{"formula": "clean Ge(100)-p(2×2) with buckled dimers", "case": "surface Ge atom (bonded to 3 Ge, and to Cl of the adsorbate; 0.5 Å below the adsorbate-free surface's top heavy atom) beside the adsorbed product of the step MoO2Cl2 → MoO2Cl* + Cl*, adsorption density 0.78 nm⁻²", "xc": "r2SCAN on r2SCAN+rVV10 geometries", "remark": "the product may have lower forms", "Bader atomic charge q(Ge) in the electronic ground state [e]": 0.45, "Q_Bader of Ge (final state, incl. core-hole charge) [e]": 0.20}